DFT results

| Crystal | Symmetry | Theory | K0 [GPa] |
|---|---|---|---|
| AgScSe₄Zr | Imma | PET-OMat-S (machine-learned potential) | 59 |